Computed values

With r²SCAN, we obtain for the Fe interstitial (Fe_i) in rutile MgF2 (P42/mnm, tetragonal) (remark: the guest may have taken a host atom's site) a QTAIM charge of the Fe atom with the defect in the -1 charge state of -0.51 e.
With r²SCAN, we obtain for a Fe-for-Nb substitution (Fe_Nb) in B-Nb2O5 (remark: this charge state isn't settled) a QTAIM charge of the Fe atom with the defect in the +7 charge state of 1.91 e, a QTAIM charge of the Fe atom with the defect in the +6 charge state of 1.93 e, a QTAIM charge of the Fe atom with the defect in the +3 charge state of 1.95 e, a QTAIM charge of the Fe atom with the defect in the 0 charge state of 1.98 e, a QTAIM charge of the Fe atom with the defect in the -2 charge state of 1.92 e and a QTAIM charge of the Fe atom with the defect in the -3 charge state of 1.68 e.
With r²SCAN, we obtain for interstitial Fe in HfO2 (Pca21) (remark: this charge state isn't settled) a QTAIM charge of the Fe atom with the defect in the 0 charge state of 0.56 e.